CdHg3Mg4S2Se6 (Cm) was studied in DFT-PBEsol, where its enthalpy of mixing ΔH_mix from the P3m1 end members Cd₂Mg₂SSe₃ and Hg₂Mg₂SSe₃ equals -2.403 meV per atom. Within DFT-HSE06, ordered Cd₀.₂₅Hg₀.₂₅Mg₀.₅S₀.₂₅Se₀.₇₅ (No. 8) is found to have an enthalpy of mixing ΔH_mix from the P3m1 end members Cd₂Mg₂SSe₃ and Hg₂Mg₂SSe₃ of 0.897 meV per atom.